Compound, Symmetry, Functional, Result
MgNi4Cu, F-43m, r2SCAN, calculated band gap 0.00 eV
K2MgRuH6, P-3m1, r2SCAN shifted to the HSE06 gap, onset of direct absorption at 1 per μm 3.83 eV; calculated onset above band gap 0.25 eV; onset of direct absorption at 10 per μm 5.83 eV; direct absorption at 589 nm 0.00 per μm; efficiency of an ideal solar cell 0.5 μm thick by direct absorption 0.2 %
LaRh2PdGa4, R-3m, r2SCAN, resistivity times mean free path along worst axis 28.8 ×10⁻¹⁶ Ω m²
C15H15ClN2O3, P-1, r2SCAN+rVV10, formation energy -0.24 eV/atom
Cs2RbCrH6, Fm-3m, r2SCAN, "electrons per atom (filled shells, Cs 5p) 6.0; band centre from the valence band top (filled shells, Cs 5p) -8.03 eV; electrons per atom (filled shells, Rb 4p) 6.0; band centre from the valence band top (filled shells, Rb 4p) -11.08 eV; electrons per atom (filled shells, Cr 3d) 4.8; band centre from the valence band top (filled shells, Cr 3d) -0.59 eV"
Ti2VPd8, C2/m, r2SCAN, mean Bader charge (Ti) 1.56 e; mean Bader charge (V) 1.23 e; mean Bader charge (Pd) -0.54 e
TiW2, I4/mmm, r2SCAN, mean interband ε2 from 800 to 2500 nm 29
Li6CaAmO6, P-31c, r2SCAN, electron mass (in the ab plane) 14 m_e; electron mass (along c) 8.4 m_e
Sc8AgGa2, C2/m, r2SCAN, bulk modulus 66 GPa
Sc4Mg5Ag2, P2/m, r2SCAN, volume 22.4 Å³/atom
Ba2MgAu4In3, P-4m2, r2SCAN, states at Fermi level with spin-orbit coupling 0.66 per eV per atom
PdPt2As, Cmcm, r2SCAN, unscreened plasma energy of free electrons 4.85 eV; least unscreened plasma energy over polarisations 4.16 eV; lowest plasmon 14.92 eV; plasmonic quality −ε1/ε2 at 633 nm 0.10; sunlight absorbed by an opaque piece 41 %; daylight through a 10 nm film 22 %